Simulation summary

When GaAl5N3P3 (space group Cm) is calculated with GGA-PBEsol, the length of lattice vector a is 12.55 Å, the cell length b is 3.478 Å and the length of lattice vector c is 8.507 Å. We ran r²SCAN on the neutral O interstitial (O_i) in HfTi2C3 (space group P-3m1) (cell size N_atoms = 24) and found that its greatest distance moved by any host atom is 0.234 Å. We ran GGA-PBE on the CsRbLu2Se4 (010) surface (space group C2/m) (8.4 Å thick film) and found that its mean distance to the closest neighbouring atom is 2.918 Å, its distance between the top and bottom atomic planes of the slab is 7.462 Å and its smallest interatomic separation is 2.663 Å. We ran r²SCAN on the alpha-quartz SiO2 (0001) surface (space group P3221) (5.5 Å thick film) (remark: doubtful: it includes the strain energy of another functional's geometry) and found that its surface energy per unit area is 2.56 J/m². Measurements on SiO2 (quartz, P3121) find a mean surface energy of 0.78 J/m² (powder). When Mg substituting for Zn in CdZnO2 (space group P-4m2) (1 in 8) is calculated with GGA-PBEsol, the ΔE_sub is -2.39 eV. We ran MACE-MPA-0 (machine-learned potential) on a 2D form of As2Sb2SeTeS4 (remark: doubtful: it relaxed to a cell whose proportions differ from the given one's by over 8%) and found that its formation energy from the elements is -0.13 eV/atom. We ran r²SCAN+SOC on the (111) surface of alpha′-Ag3In (space group Pm-3m) (14.7 Å film) (remark: doubtful: it includes the strain energy of another functional's geometry) and found that its surface energy per unit area is 0.75 J/m². We ran r²SCAN+D3(BJ) on a sheet of HfSnSe2Te2 (space group Pm) (1 layer) and found that its cleavage energy is 0.29 J/m². We ran BLYP+D3(BJ) on a neutral S vacancy defect (Vac_S) (site 1 of 2) in Sn3S2Se4 (space group P3m1) (36-atom simulation cell, with respect to the elemental phases) (remark: doubtful: it includes the strain energy of another functional's geometry) and found that its ΔEf is 1.84 eV. When neutral Cu on the S site (Cu_S) in lautite (CuAsS) (cell size N_atoms = 24) is calculated with r²SCAN, the average outward displacement of the defect's nearest neighbors is 0.149 Å and the greatest distance moved by any host atom is 0.268 Å. We ran LDA on the (100) surface of rammelsbergite (NiAs2) (space group Pnnm) (9.3 Å film) and found that its workfunction is 4.98 eV. When MgCdZn2O4 (space group Amm2) is calculated with CHGNet 0.3.0 (machine-learned potential), the V/N is 14.1 Å³ per atom.